compound; symmetry; system; theory; remark; result
(101)-oriented alpha-cristobalite SiO2 with 4.9 Q3 Si-OH surface sites per nm²; -; "band of the Si-O stretch of O bonded to Hf and Si (mixed with the O-C stretch of CH3 bonded to O; one mode per cell) at the reacting site after the step O-H* + Hf(OMe)4 → O-Hf(OMe)3* + MeOH, simulation cell of 1.6 nm²"; GGA-PBEsol; the product may have lower forms; ⟨d⟩ of the stretching bonds 1.614 Å
alpha-Al2O3; -; Nb-for-Al substitution (NbAl), charge 0, spin 1, about C3 symmetry, nucleus: O with 3 Al at 1.82 to 1.97 Å and 1 Nb at 2.04 Å, 2.04 Å from the atom with the most spin, mean of 3 alike; r2SCAN on HSE06 geometries; -; "quadrupolar coupling constant χ of oxygen-17 1.92 MHz; N↑ − N↓ in the atom's Voronoi cell 0.087 electrons"
free-standing Hf0.5Zr0.5O2 slab (parent phase: polar orthorhombic Pca21, orientation: (011), cation layers: 8); -; polar axis: c, ordering: alternate Hf/Zr planes, surface substitution: O → 2 F, count on each face: 2 per 37 Å² cell; one-shot HSE06 on r2SCAN+rVV10 orbitals and geometries; "not checked against measurements; the bare film is only metastable"; IP − IP_bare (each from the bulk valence band edge and averaged over both faces) 3.40 eV
vacuum-separated ZrO2 (101) slab containing 5 cation planes and constructed from the tetragonal structure (space group P42/nmc); -; 3 adsorbed NH3 per face per 45 Å² surface unit cell, indices based on a 3.6 × 3.6 × 5.2 Å unit cell; one-shot HSE06 on r2SCAN+rVV10 orbitals and geometries; "not checked against measurements; sensitive to the arrangement of H; the k-mesh can miss a band edge"; bulk-referenced electron affinity (average of the two surfaces) 0.08 eV
a-GaZnO (Ga:Zn = 5:1); -; Ga atom (bonded to 4 O at 1.79 to 1.86 Å), melt-quench model no. 7, without defects; r2SCAN meta-GGA; "such values missed their lab check; a learned potential made the glass"; "NQCC C_Q for Ga-71 -15.0 MHz; asymmetry parameter η of the electric field gradient tensor 0.43"
gas-phase reaction GeCl3NH2 + NH3 → GeCl2(NH2)2 + HCl; -; -; transition-state theory with Eckart tunneling on CCSD(T)//ωB97X-D3(BJ); "the same calculation in ωB97M-V missed its lab check on rates; its basis overbinds saddles with such heavy atoms, so the barrier is probably too low"; "log10 rate constant (cm3 molecule-1 s-1, 100 °C, high-P limit) -19.6; log10 rate constant (cm3 molecule-1 s-1, 200 °C, high-P limit) -18.5; log10 rate constant (cm3 molecule-1 s-1, 300 °C, high-P limit) -17.7; log10 rate constant (cm3 molecule-1 s-1, 400 °C, high-P limit) -17.1"
splitting of adsorbed TaF5 into adsorbed TaF4 and one fluorine adatom on Si-terminated TaSi2(10-12) with silicon predeposited at an areal density of 15.7 atoms/nm²; -; A = 1.53 nm²; RPBE//rev-vdW-DF2; "the surface itself rearranges; the layer rearranges into a lower form than its reference; an adsorbed state may be short-lived; the layer has a lower arrangement that the search missed; the layer is metastable"; activation energy (E_a) relative to the adsorbed reactant state 0.19 eV
a-Si3N4 surface at coverages of 4.3 nm⁻² for NH2 and 4.3 nm⁻² for NH; -; "etch step (*N)2Si(OH)2 + H2O(g) → (*N)Si(OH)3 + *NH (H2O breaking the Si-N back bond, with a neighbouring group of the surface as the proton's relay; once the site has reacted with 1 H2O), Si site with initial bond lengths Si-O 1.65, 1.66 Å and Si-N 1.74, 1.74 Å, breaking the 1.74 Å bond, 1.16 nm² cell"; RPBE//r2SCAN+rVV10; "not checked against measurements; its edge-sharing tetrahedra may be unusually reactive; one patch of a glass that a learned potential made; one site of one small amorphous model; the surface is metastable, as it has a lower form"; ΔE_rxn from isolated reactants to product -0.65 eV
tetragonal ZrSiO4; No. 141; P-H pair (P_Si–H_i), charge 0, Cs symmetry, local vibrational mode: the 3rd highest of 5, a bend or wag of H across its bond to P; HSE06 at r2SCAN's lattice; may lie within the host's longitudinal optical band; harmonic wavenumber ν̃ 1131 cm^-1
Al(CH3CH(CH2)CH3)Cp adsorbed on Al/Cu-terminated θ-CuAl2(101); -; -; r2SCAN+rVV10//rev-vdW-DF2; the same calculation in rev-vdW-DF2 missed its lab check; E_form (ref. Al(s), CH4(g), H2(g)) 8.15 eV
zinc-blende GaAs; F-43m; O on As's site next to Te on As's site, charge +1, spin 1/2, about C1 symmetry, nucleus: Ga with 1 O at 1.97 Å, 2 As at 2.44 to 2.48 Å and 1 Te at 2.74 Å, 3.84 Å from the atom with the most spin; DD-PBE0 on HSE06 geometries; "this charge is never the stable one; the isotropic part lacks core polarization"; "Fermi contact term for ⁶⁹Ga 180 MHz; ⁶⁹Ga anisotropic hyperfine parameter b (A∥ = a + 2b) 4.09 MHz"
AlN; -; Ti-H pair (Ti_Al–H_i), charge -2, spin 1, about Cs symmetry, nucleus: Al with 4 N at 1.84 to 1.93 Å, 3.04 Å from the atom with the most spin, mean of 2 alike; PBEsol on HSE06 geometries; -; "quadrupole coupling constant C_Q(²⁷Al) -5.67 MHz; N↑ − N↓ in the atom's Voronoi cell 0.039 electrons"
hexagonal WC; No. 187; WC prototype, isotropic in-plane tensile strain in (11-20), out-of-plane dimension relaxed; r2SCAN meta-GGA; -; "lowest phonon frequency at 8% biaxial strain (small-supercell wavevectors, translational modes excluded, negative if imaginary) 3.67 THz; lowest phonon frequency at 10% biaxial strain (small-supercell wavevectors, translational modes excluded, negative if imaginary) 3.09 THz"
an extra Ti atom in porous organosilicate glass (SiCOH) with two methyl groups to three Si; -; Fermi level at mid-gap; r2SCAN meta-GGA; "not checked against measurements; the glass is a bond-switching model; a higher charge may be more stable"; most stable charge state 1 e
the reaction SiH3Cl* → SiH2Cl* + H* on Co/Si-terminated CoSi(100) precovered with 1.9 (Cp) per nm²; -; 1.56 nm² cell; harmonic transition-state theory on optB88-vdW//rev-vdW-DF2; "the same calculation in rev-vdW-DF2 missed its lab check on clean surfaces' barriers; it may split as it lands"; "log10 of the forward rate constant in s⁻¹ at 200 °C 8.9; log10 of the forward rate constant in s⁻¹ at 300 °C 9.7; log10 of the forward rate constant in s⁻¹ at 400 °C 10.3"
O vacancy near the SiO2/4H-SiC(11-20) interface; -; 3.2 Å into the amorphous SiO2 from interface 1, total charge 0, reaction: Si-Si + H2 → Si-H + H-Si; r2SCAN + transition-state theory with a kT/h prefactor; "one path at one site in one model; may include a change elsewhere in the stack; not checked against measurements"; "log10 k_f (k_f in s⁻¹, ZPE-corrected) at 125 °C -20.9; log10 k_f (k_f in s⁻¹, ZPE-corrected) at 400 °C -6.8; log10 of the ZPE-corrected reverse rate constant in s⁻¹ at 125 °C -20.1; log10 of the ZPE-corrected reverse rate constant in s⁻¹ at 400 °C -6.4"
Si(110), with one H on each top Si atom, after replacing 4.8 H per nm² by I; -; reaction H(surface) + 1/2 I2(g) → I(surface) + 1/2 H2(g), 1.25 nm² cell; r2SCAN+rVV10; this method missed its lab check on metals; mean ΔE_rxn from zero up to this coverage -0.82 eV
a-SiC:H (42 at.% H, Si40C44H60); -; reaction Si-CH3 + H2S → Si-SH + CH4 of one molecule with one Si-CH3 bond, at a representative 1.89 Å Si–C bond, with the attacked Si coordinated by 4 C, and the leaving C by 3 H and 1 Si at 111°, 111° and 112° to that bond; r2SCAN+rVV10; "this method missed its lab check on reaction energies; the glass is a bond-switching model"; reaction energy E_rxn (w.r.t. the isolated molecule and bare glass, by-product outgassed, negative if downhill) -0.89 eV
NbAl3; I4/mmm; D022 structure, in tension along [001], other stresses relaxed; r2SCAN meta-GGA; past the first instability in r2SCAN; "bond length d of the most stretched Al–Al pair at a tensile strain of 17.5% 3.150 Å; bond length d of the most stretched Al–Al pair at a tensile strain of 20% 3.192 Å; bond length d of the most stretched Al–Al pair at a tensile strain of 22.5% 3.234 Å; bond length d of the most stretched Al–Al pair at a tensile strain of 25% 3.276 Å; bond length d of the most stretched Al–Al pair at a tensile strain of 27.5% 3.319 Å; bond length d of the most stretched Al–Al pair at a tensile strain of 30% 3.362 Å"
Si3H8 adsorbed on Si-terminated MnP-type RhSi(011) (axes b < a < c) precovered with 4.4 CH2CHCH2 per nm²; -; A = 1.58 nm²; rev-vdW-DF2; -; "Bader charge on the adsorbate (net) 0.01 e; ΔWF on adsorption -0.07 eV; highest harmonic wavenumber of the adsorbate 2163 cm^-1"
6-atom Bi nucleus on a Pt(111) substrate; -; lowest-energy flat-lying configuration; r2SCAN+rVV10; -; "shortest intracluster Bi–Bi distance 3.22 Å; shortest bond length to surface Pt 2.62 Å; Bader net charge on the supported cluster (positive = electron-deficient) 3.12 e; Hirshfeld-partitioned net spin moment on the supported cluster 0.0 μ_B; adhesion energy relative to the free cluster frozen in its supported geometry (positive = bound) 18.02 eV"
ScF3(100) surface at a six-coordinate site; -; reaction Sc* + F* + Si(CH3)3(OCH3)(g) → Sc(OCH3)* + SiF(CH3)3(g) at a top Sc atom (originally bonded to 6 F), cell area 1.62 nm²; RPBE//r2SCAN+rVV10; not checked against measurements; ligand-uptake reaction energy 0.05 eV
monoclinic HfO2; -; C-Sn pair (CO–SnHf), on O bonded to 3 Hf at 2.08 Å on average, magnetization 1 μB per cell at charge +1 and 2 μB per cell at charge 0; HSE06 hybrid DFT; "one charge is never the lowest (negative U); the spin is unsure; the host also self-traps holes; such energies were too low in their lab check"; photon energy of vertical emission on hole capture at charge 0, if radiative 0.62 eV
amorphous oxide with a metal composition of In:Ga:Zn = 10:1:1; -; "O atom (bonded to 2 In and 1 Ga; 1.93 Å from the defect) at interstitial H (charge -1; as a hydroxyl; nearest metals In at 2.5 Å, In at 2.7 Å, In at 2.8 Å, Ga at 2.8 Å and Ga at 2.9 Å)"; r2SCAN meta-GGA; "not checked against measurements; a learned potential made the glass; it may ionize in a larger cell; metals trap two of the electrons, and in HSE06 such forms are almost never as stable as charge +1; without the cell's charged background, about 0.2 eV higher per unit of positive charge; with the core hole its sign may differ"; "initial-state O 1s core-level shift (CLS) from the mean O binding energy in the defect-free film -0.01 eV; O 1s binding energy shift without final-state effects, relative to the same atom in the absence of the defect 0.16 eV"
cubic BAs; F-43m; Si on As's site next to Si on B's site, in its lowest form at each charge; r2SCAN meta-GGA; not checked against measurements; "algebraically smallest eigenvalue of P_ij, the elastic dipole tensor, in the 0 charge state (positive if the crystal expands) 9.8 eV; intermediate principal elastic dipole component, charge 0 (sign convention: positive = expansive) 9.8 eV; maximum eigenvalue of the elastic dipole tensor P_ij for q = 0 (positive = expansive) 11.0 eV"
a single Zn adatom on W(211); -; -; GGA-PBEsol; the same calculation in r2SCAN+rVV10 missed its lab check on metal adatoms; adsorption energy relative to the free atom (negative = bound) -2.334 eV
monoclinic Ga2O3; -; Al-Zn pair (AlGa–ZnGa), charge +1, spin 1, on the Ga site with 4 O at a mean 1.84 Å and the Ga site with 6 O at a mean 2.00 Å, about C1 symmetry, nucleus: O with 2 Ga at 1.91 to 2.02 Å and 1 Zn at 2.00 Å, 3.13 Å from the atom with the most spin; HSE06 hybrid DFT; -; "oxygen-17 hyperfine interaction tensor eigenvalue closest to zero 18.4 MHz; ¹⁷O A-tensor eigenvalue of intermediate magnitude 18.7 MHz; largest-magnitude principal value of the ¹⁷O hyperfine tensor -145 MHz; core-polarisation term of the isotropic ¹⁷O HFCC 47.0 MHz"
Ge(100)-(2×1), with one H on each dimer atom; -; "etch step (*Ge)GeF3 → *GeF + GeF2(g) (GeF2 leaving; once the site has reacted with 2 HF), 1.28 nm² cell"; r2SCAN+rVV10; may include the relief of strain in an etched pit; change in supercell dipole along the outward surface normal, from the pre-reaction surface to the post-reaction surface free of gaseous products 0.29 e Å
amorphous oxide with a metal composition of In:Ga:Zn = 3:1:2; -; "O atom (neighbours Ga at 1.83 Å (which has 4 O), In at 2.06 Å (6 O), In at 2.13 Å (4 O); 3.26 Å from the defect) at an O vacancy with one H 2.7 Å away (charge 0; as H on metal; the missing O was bonded to 1 In, 1 Ga and 2 Zn; the metals nearest to the vacant site are Ga at 1.7 Å, In at 2.0 Å, Zn at 2.8 Å, Zn at 3.0 Å and Zn at 3.0 Å)"; HSE06 on r2SCAN geometries; "not checked against measurements; a learned potential made the glass; it may ionize in a larger cell; this form is never the stable one in HSE06"; "¹⁷O isotropic hyperfine coupling constant -41.7 MHz; ¹⁷O HFC tensor principal value of least magnitude -33.5 MHz; principal ¹⁷O HFCC (middle in magnitude) -33.7 MHz; largest-magnitude principal value of the ¹⁷O hyperfine tensor -57.9 MHz"
exit-channel complex of the protolysis NiClI(g) + HI(g) → NiI2(g) + HCl(g); -; spin multiplicity 3; PBE0-D3(BJ)//ωB97X-D3(BJ); not checked against measurements; enthalpy minus the summed enthalpies of the isolated reactants, all at 298 K -56.3 kJ/mol
4H-SiC; P63mc; Fe on Si's site, on the hexagonal site of Si, net spin 4 μB at charge 0 and 5 μB at charge -1; HISS; "from an extrapolated curve; such barriers missed their lab check, and real ones can be far lower"; classical h⁺ capture barrier (CCD curve crossing, q_initial = -1) 0.42 eV
GaP; -; Se-for-P substitution (SeP), energetically preferred configuration in each charge state; HSE06 hybrid DFT; not checked against measurements; "relaxation volume ΔV_rel of the +1 charge state, Fermi energy at the valence band edge 7.6 Å3; relaxation volume ΔV_rel of the +1 charge state, Fermi energy at the conduction band edge 4.4 Å3; formation energy shift per percent of tensile biaxial (001) strain, q = +1, at E_F = E_V -47 meV/%; rate of change of formation energy with axial tensile strain, stress applied along [110] only, charge +1, electron chemical potential at the valence band maximum -23 meV/%"